gas-phase dissociative electron attachment e⁻ + HfCp2F → HfCpF + Cp⁻ | r²SCAN-D4//ωB97X-D3(BJ) (remark: not checked against measurements) | thermochemical reaction threshold ΔE(0 K) 2.77 eV
CO$_2$* → CO* + O* on Ir(111) already carrying 3.9 × 10¹⁴ C adatoms/cm², 1.03 nm² of surface per periodic cell | harmonic transition-state theory on rev-vdW-DF2 (remark: this method missed its lab check on clean surfaces' barriers; the search may have missed a lower arrangement of the layer) | log10 of the rate constant of the forward reaction in s⁻¹ at 200 °C 0.8 | log10 of the rate constant of the forward reaction in s⁻¹ at 300 °C 2.5 | log10 of the rate constant of the forward reaction in s⁻¹ at 400 °C 3.7 | log10 k$_b$ (s⁻¹ per site, unit coverages) at 300 °C 2.7 | log10 γ (reaction probability per gas-phase collision with the surface, no blocking by the layer, 300 °C) -9.9